DFT results

- Bi3 Sc4 Te1 in Cmmm, No. 65: the bands' velocities (r2SCAN, with PBEsol's spin-orbit correction) ħω_p (r2SCAN, incl. any SOC correction) 3.22 eV
- Sc3 Th5 in P4/mmm, No. 123: the bands' velocities (r2SCAN, with PBEsol's spin-orbit correction) ħω_p (r2SCAN, incl. any SOC correction) 3.02 eV
- N1 Sb1 Zr3 in Cmcm, No. 63: the bands' velocities (r2SCAN, with PBEsol's spin-orbit correction) ħω_p (r2SCAN, incl. any SOC correction) 2.74 eV
- La2 Rh2 Sn1 in C2/c, No. 15: the bands' velocities (r2SCAN, with PBEsol's spin-orbit correction) ħω_p (r2SCAN, incl. any SOC correction) 2.32 eV
- As1 Cu1 Hf1 Si1 in P4/nmm, No. 129: the bands' velocities (r2SCAN, with PBEsol's spin-orbit correction) ħω_p (r2SCAN, incl. any SOC correction) 3.47 eV
- Si3 Te4 in R-3m, No. 166: the bands' velocities (r2SCAN, with PBEsol's spin-orbit correction) ħω_p (r2SCAN, incl. any SOC correction) 3.29 eV
- Ta4 Ti1 W3 in P4/mmm, No. 123, spin-orbit: if heavy: the bands' velocities (r2SCAN, with PBEsol's spin-orbit correction) ħω_p (r2SCAN, incl. any SOC correction) 6.11 eV
- Rh4 Sn1 Zn3 in Im-3m, No. 229, spin-orbit: if heavy: the bands' velocities (r2SCAN, with PBEsol's spin-orbit correction) ħω_p (r2SCAN, incl. any SOC correction) 5.38 eV
- Ca1 La1 P2 Pt2 in P-3m1, No. 164: the bands' velocities (r2SCAN, with PBEsol's spin-orbit correction) ħω_p (r2SCAN, incl. any SOC correction) 3.87 eV
- B2 ScIr in Pm-3m, spin-orbit: if heavy: the bands' velocities (r2SCAN, with PBEsol's spin-orbit correction) ħω_p (r2SCAN, incl. any SOC correction) 2.85 eV
- NbSiSb in P4/nmm: the bands' velocities (r2SCAN, with PBEsol's spin-orbit correction) ħω_p (r2SCAN, incl. any SOC correction) 2.19 eV
- Be2 Pt1 in Fddd, No. 70: the bands' velocities (r2SCAN, with PBEsol's spin-orbit correction) ħω_p (r2SCAN, incl. any SOC correction) 3.37 eV